Mg4IrPtGe2 (space group P-6m2), 193Ir Mössbauer spectrum; r2SCAN meta-GGA; Ir Mössbauer isomer shift with respect to iridium metal: 0.25 mm/s
monoclinic titanium borate (space group #15); r²SCAN+U; asymptotic Curie temperature: 26 K
trigonal Hf$_4$In$_2$BN (space group #164); r2SCAN meta-GGA; D(E$_F$): 0.34 per eV per atom
monoclinic Gd$_5$V$_2$O$_{12}$ (space group #5); r²SCAN+U shifted to the HSE06 gap; direct absorption onset at α = 1 μm⁻¹: 2.93 eV; calculated E$_{onset}$ − E$_g$: 0.19 eV; direct absorption onset at α = 10 μm⁻¹: 3.01 eV; absorption coefficient at 589 nm from direct transitions: 0.00 per μm; ideal solar conversion efficiency of a 0.5 micron thick PV cell without phonon-assisted absorption: 2.9 %
tetragonal CaAu$_3$Ge (space group #107); r2SCAN meta-GGA; total DOS at the Fermi energy calculated with SOC: 0.36 per eV per atom
tetragonal SrZnGe$_3$ (space group #107); r2SCAN meta-GGA; modulus of rigidity: 22.7 GPa; elastic modulus (E): 60.6 GPa; negative ratio of transverse to axial strain: 0.34; crystal density: 5.75 g/cm^3; incompressibility K: 61.3 GPa; universal anisotropic index: 2.8
orthorhombic Fe$_2$Pd$_3$Cu$_3$ (space group #71); r2SCAN meta-GGA; number of electrons in occupied 3d states per Fe atom: 6.6; occupied Fe 3d band center relative to the Fermi level: -3.18 eV; number of electrons in occupied 4d states per Pd atom: 9.4; occupied Pd 4d band center relative to the Fermi level: -3.19 eV; number of electrons in occupied 3d states per Cu atom: 9.8; occupied Cu 3d band center relative to the Fermi level: -2.67 eV
orthorhombic C$_7$H$_6$Cl$_2$OS (space group #19); r²SCAN+rVV10 shifted to the HSE06 gap; direct absorption onset at α = 1 μm⁻¹: 4.53 eV; calculated E$_{onset}$ − E$_g$: 0.07 eV; direct absorption onset at α = 10 μm⁻¹: 4.60 eV; absorption coefficient at 589 nm from direct transitions: 0.00 per μm; ideal solar conversion efficiency of a 0.5 micron thick PV cell without phonon-assisted absorption: 0.0 %
trigonal Sb$_4$PTe$_7$ (space group #164); r²SCAN+rVV10; interband imaginary permittivity ε″ at 0.5 eV: 37; interband imaginary permittivity ε″ at 0.75 eV: 60; interband imaginary permittivity ε″ at 1 eV: 51; interband imaginary permittivity ε″ at 1.25 eV: 81; interband imaginary permittivity ε″ at 1.5 eV: 81; interband imaginary permittivity ε″ at 2 eV: 45
NaGd(SeO4)2 (space group P-1); r2SCAN meta-GGA; V/N: 13.6 Å3/atom
tetragonal MgZr$_2$Ni$_2$ (space group #127); r2SCAN meta-GGA; interband imaginary permittivity ε″ at 3 eV: 17; interband imaginary permittivity ε″ at 5 eV: 7.0
CaScMgPt2 (space group I-4m2); r2SCAN meta-GGA; wavelength of the reflectance dip: 470 nm; dip reflectance: 39 %
hexagonal SrMnAl$_9$ (space group #194); r2SCAN meta-GGA; enthalpy of formation: -0.15 eV per atom
K4Sc3UTe8 (space group R-3m); r²SCAN+rVV10; V/N: 33.3 Å3/atom
cubic Cr$_{21}$Fe$_2$C$_6$ (space group #225); r2SCAN meta-GGA (remark: metallic, and in good metals electrons carry most of the heat); B/G: 1.69; longitudinal wave speed c$_L$: 7.67 km s⁻¹; transverse sound velocity: 4.41 km s⁻¹; average speed of sound: 4.90 km s⁻¹; Debye temperature (Θ$_D$): 673 K; lower limit of lattice thermal conductivity: 2.0 W/mK
tetragonal PdCuAgAu (space group #99); r2SCAN meta-GGA; enthalpy of formation: -0.10 eV per atom
Sn<sub>2</sub>Cu<sub>2</sub>ScLa (space group P-3m1); r2SCAN meta-GGA; average imaginary part of the interband relative permittivity (800–2500 nm): 21
LiV2O4 (space group R-3m); r²SCAN+U; interband imaginary permittivity ε″ at 3 eV: 0.15; interband imaginary permittivity ε″ at 5 eV: 3.5
hexagonal BaLaPd$_8$B$_2$ (space group #191); r2SCAN meta-GGA; enthalpy of formation: -0.60 eV per atom
orthorhombic Mg$_8$AuZn$_2$ (space group #71); r2SCAN meta-GGA; number of electrons in occupied 5d states per Au atom: 9.8; occupied Au 5d band center relative to the Fermi level: -5.21 eV; number of electrons in occupied 3d states per Zn atom: 10; occupied Zn 3d band center relative to the Fermi level: -7.57 eV
Ti6AlGe (space group P-6m2); r2SCAN meta-GGA; 450 nm reflectance: 53 %; 550 nm reflectance: 58 %; 633 nm reflectance: 55 %; 650 nm reflectance: 54 %
monoclinic MgPd$_4$Bi (space group #12); r2SCAN meta-GGA; enthalpy of formation: -0.37 eV per atom
cubic Sr$_8$MnFe$_7$O$_{24}$ (space group #221); HSE06 hybrid DFT; calculated band gap: 0.00 eV
triclinic C$_{18}$H$_{16}$MnN$_5$O$_4$ (space group #2); r²SCAN + spin-orbit coupling; anisotropy constant K: 0.23 MJ/m³; magnetocrystalline anisotropy (MCA): 0.59 meV per magnetic atom